Computed values

rhombohedral AlPt$_6$Ca$_2$B [R$\bar{3}$m]
functional: r2SCAN
Fermi-level DOS including spin-orbit effects: 0.40 per eV per atom
cohesive energy per atom with spin-orbit coupling (SOC): 5.31 eV atom⁻¹

tetragonal SnCs$_2$I$_2$Br$_4$ [I4/mmm]
functional: r2SCAN+rVV10
E_above_hull: 8 meV atom⁻¹
cohesive energy of the solid: 2.86 eV atom⁻¹
mass per unit volume: 4.67 g cm⁻³
formation energy E$_f$ calculated with spin–orbit coupling (SOC): -1.320 eV atom⁻¹

monoclinic Bi$_3$Sc$_6$Sb$_2$Te [C2/m]
functional: r2SCAN+rVV10
N_3d(E$_F$) of Sc in states/(eV·Sc atom): 0.40
N_6s(E$_F$) of Bi in states/(eV·Bi atom): 0.001
N_6p(E$_F$) of Bi in states/(eV·Bi atom): 0.076
N_5s(E$_F$) of Sb in states/(eV·Sb atom): 0.001
N_5p(E$_F$) of Sb in states/(eV·Sb atom): 0.065
N_5s(E$_F$) of Te in states/(eV·Te atom): 0.002

monoclinic Pu$_2$PaNa$_3$Se$_6$ [C2/m]
functional: r2SCAN+rVV10
heat of formation: -1.7 eV atom⁻¹

rhombohedral InSc$_2$N [R$\bar{3}$m]
functional: r2SCAN
shear modulus of elasticity: 72.8 GPa
elastic modulus: 178 GPa
Poisson's ratio σ: 0.22
mass per unit volume: 5.31 g cm⁻³
inverse volume compressibility: 108 GPa
universal anisotropy index (5G_V/G$_R$ + K$_V$/K$_R$ − 6): 0.34

tetragonal Ir$_6$RuV [P4/mmm]
functional: r2SCAN
shear modulus of elasticity: 231 GPa
elastic modulus: 571 GPa
Poisson's ratio σ: 0.23
mass per unit volume: 19.4 g cm⁻³
inverse volume compressibility: 358 GPa
universal anisotropy index (5G_V/G$_R$ + K$_V$/K$_R$ − 6): 0.22

Sr4Ru6O18Cl [I23]
functional: HSE06
calculated electronic band gap: 0.6 eV

monoclinic Sn$_3$BF$_9$ [P2$_1$/c]
functional: r2SCAN+rVV10
hole effective mass at 2° from the a* axis: 2.4 m₀
effective mass of holes in the b direction: 8.4 m₀
effective mass of holes at 2° to the c-axis: 16 m₀

orthorhombic Cu$_2$BaTe$_2$ [Fddd]
functional: r2SCAN+rVV10
hole effective mass along a: 0.20 m₀
hole eff. mass (c direction): 0.90 m₀
effective mass of holes in the b direction: 2.0 m₀

cubic CaK$_6$I$_8$ [Fm$\bar{3}$m]
functional: r2SCAN+rVV10
average volume per atom: 45 Å^3/atom

orthorhombic CdNa$_2$Br$_2$Cl$_2$ [Cmmm]
functional: r2SCAN+rVV10
average volume per atom: 26 Å^3/atom

YCuIn5 [P4/mmm]
functional: r2SCAN
shear modulus of elasticity: 22.2 GPa
elastic modulus: 59.7 GPa
Poisson's ratio σ: 0.34
mass per unit volume: 7.45 g cm⁻³
inverse volume compressibility: 63.6 GPa
universal anisotropy index (5G_V/G$_R$ + K$_V$/K$_R$ − 6): 0.51

tetragonal ZrDySb [I4/mmm]
functional: r2SCAN+rVV10
5d orbital population per Dy atom (occupied states): 2.3
occupied Dy 5d band centre relative to E$_F$: -1.90 eV
4d orbital population per Zr atom (occupied states): 3.2
occupied Zr 4d band centre relative to E$_F$: -1.49 eV
5s orbital population per Sb atom (occupied states): 1.4
occupied Sb 5s band centre relative to E$_F$: -9.96 eV

orthorhombic BiGaSr$_2$Sb [Pmmn]
functional: r2SCAN+rVV10
remark: metallic, and in good metals electrons carry most of the heat
B/G ratio: 1.97
longitudinal sound velocity: 3.10 km/s
shear sound velocity: 1.71 km/s
mean acoustic wave velocity: 1.90 km/s
Debye temp.: 176 K
κ$_{min}$: 0.35 W/(m K)

Rh2TaIn [I4/mmm]
functional: r2SCAN
shear modulus of elasticity: 78.4 GPa
elastic modulus: 211 GPa
Poisson's ratio σ: 0.34
mass per unit volume: 13 g cm⁻³
inverse volume compressibility: 222 GPa
universal anisotropy index (5G_V/G$_R$ + K$_V$/K$_R$ − 6): 1.1

triclinic C$_{11}$H$_{17}$FN$_8$O$_3$ [P$\bar{1}$]
functional: r2SCAN+rVV10
electron DOS effective mass: 7.0 m₀
effective density of states in the conduction band at 300 K: 4.6e+20 cm⁻³
energy offset of the second conduction band from the first: 0.10 eV
hole mass: 13 m₀
density-of-states mass m$_d$* for holes: 9.0 m₀
effective valence band density of states (300 K): 6.7e+20 cm⁻³

Ce4TiO4Te4 [C2/m]
functional: r2SCAN
heat of formation: -2.7 eV atom⁻¹

tetragonal Ir$_4$TaCa$_2$Si$_3$ [P$\bar{4}$m2]
functional: r2SCAN
shear modulus of elasticity: 61.9 GPa
elastic modulus: 165 GPa
Poisson's ratio σ: 0.33
mass per unit volume: 10.6 g cm⁻³
inverse volume compressibility: 161 GPa
universal anisotropy index (5G_V/G$_R$ + K$_V$/K$_R$ − 6): 0.67

monoclinic CoLiCsBr$_4$ [P2$_1$/m]
functional: r2SCAN+U+rVV10
modulus of the lithium nuclear quadrupole coupling e²Qq/h: 0.011 MHz
max. NQR freq. (Li): 0.006 MHz
EFG tensor eigenvalue V$_{zz}$ for Co: 0.65 ×10²¹ V/m²
Co-site field-gradient asymmetry parameter: 0.97
modulus of the cobalt nuclear quadrupole coupling e²Qq/h: 6.65 MHz
max. NQR freq. (Co): 1.28 MHz

orthorhombic La$_4$AsSe$_3$ [Cmmm]
functional: r2SCAN+rVV10
400–700 nm absorption cross section per volume of a sphere in water in the small-particle limit: 14 μm²/μm³
700–1350 nm absorption cross section per volume of a sphere in water in the small-particle limit: 29 μm²/μm³

tetragonal RuRb$_2$Cl$_5$F [I4mm]
functional: r2SCAN+rVV10
in-plane electron effective mass m*$_{ab}$: 38 m₀

orthorhombic PtPd$_3$Y$_4$ [Pmm2]
functional: r2SCAN
real part of the dielectric function at 633 nm: -2.3
imaginary part of the relative permittivity at 633 nm: 14

Cs2SnTe3O12 [R-3m]
functional: r2SCAN
electron band mass: 0.31 m₀

orthorhombic GaInZnZr [Pmmm]
functional: r2SCAN
remark: metallic, and in good metals electrons carry most of the heat
B/G ratio: 1.65
longitudinal sound velocity: 4.87 km/s
shear sound velocity: 2.82 km/s
mean acoustic wave velocity: 3.13 km/s
Debye temp.: 354 K
κ$_{min}$: 0.84 W/(m K)